DFT results

compound & system & method & remark & passivation reaction energy (negative if exothermic) exchanging atoms with Ge and α-Ga (Fermi level at mid-gap of GaN) [eV] \\
\hline
a Ga dangling bond (backed by three N) with Ge in place of the Ga near the interface of Si3N4 on the polar faces of GaN & 0.6 Å into the GaN from interface 1, the Ga face, (0001), of GaN against Si3N4 & HISS & one site in one model; a hybrid's energy for a metal is a doubtful reference; not checked against measurements & 1.13 \\